Calculated properties

Q: What does r²SCAN+rVV10 give for the reaction MoO2Cl2 → MoO2Cl* + Cl* on bare cubic TaN(100), distorted (1.54 nm² cell) (remark: this method missed its lab check on barriers; a higher saddle may lie on the way; a structure isn't fully relaxed; the ideal slab's distortion is peculiar to this cell; the saddle may be that of another motion)?
A: The Ea from the adsorbed state is 0.83 eV and the transition-state level, with the zero of energy at the separated reactants is -5.92 eV.

Task: estimate the HSE06-D3(BJ)//r²SCAN+rVV10 result for the reaction Ru(EtCp)* + H2 → RuH* + EtCpH on amorphous TiO2 with 4.1 OH per nm², carrying the product of O-H* + Ru(EtCp)2 → O-Ru(EtCp)* + EtCpH (1.46 nm² cell) (remark: not checked against measurements; a lower path may exist; includes a rearrangement of the surface; one patch of a glass that a learned potential made; the adsorbed molecule has a nearly broken bond; the saddle may be that of another motion).
Answer: Ea from the adsorbed state 4.09 eV

Q: What does rev-vdW-DF2//r²SCAN+rVV10 give for the ligand transfer F* + B(CH3)3 → CH3* + BF(CH3)2, which hands CH3 to a top Hf atom (originally bonded to 5 F and 3 O) on m-HfO2(-111) fluorinated to 18.3 F per nm² (1.31 nm² cell) (remark: r2SCAN+rVV10 missed its lab check on barriers; the starting site has a lower form; the surface is metastable, as it has a lower form)?
A: The intrinsic activation energy (relative to the adsorbed reactant) is 1.32 eV, the relative energy of the transition state, with the separated reactants as zero is 1.01 eV, the barrier for the reverse step, starting from the adsorbed products is 0.27 eV and the overall energy barrier, desorption included (largest energy rise from any state to any later state) is 1.32 eV.

Task: estimate the r²SCAN+rVV10 result for the reaction SiHCl3(g) → SiHCl2* + Cl* (dissociative adsorption; the two halves go to the two atoms of one dimer) at whichever two nearby dimer atoms give the lowest path (bare Si and bare Si) on 2×1-reconstructed clean Si(001) surface at −1.5% biaxial in-plane strain (2.29 nm² cell) (remark: this method missed its lab check on barriers).
Answer: activation barrier from the adsorbed state 0.16 eV, ΔE‡ measured from the infinitely separated reactants -0.24 eV, reverse activation energy 2.18 eV and maximum uphill energy along the reaction pathway, from any state to any later one 0.16 eV